Calculated properties

Calculations on randomly placed Ti vacancies in Ti5Si3 (P63/mcm) (6.2 per 100 lattice sites, or 10% of the Ti sites) with PBEsol yield a density of states at the Fermi level of 0.64 states/(eV atom).
Calculations on an ordered monolayer of the thiol C8H18S (R-SH → RS* + ½ H2, R = octyl) on clean Au(111) single-crystal surface (4.58 × 10¹⁴ molecules/cm², 1 per cell) with optB88-vdW on rev-vdW-DF2 geometries (remark: not checked against measurements; noisy by about 0.05 eV; without the herringbone reconstruction) yield a work function of the uncoated surface of 5.46 eV.
Calculations on Th3P4-type La₃Se₄ (relaxed using the r2SCAN functional) with PBEsol (remark: without dispersion, so weakly bound layers or chains may lie too far apart) yield a product ρλ of resistivity and mean free path (constant mean free path) of 26.1 ×10⁻¹⁶ Ω m².
With RPBE//rev-vdW-DF2, we obtain for the surface reaction BN_ad → B_ad + N_ad on the Ni termination of δ-Ni₂Si(100) (unit cell with b < a < c) (remark: not checked against measurements) a reaction energy (each species adsorbed separately) of 1.18 eV.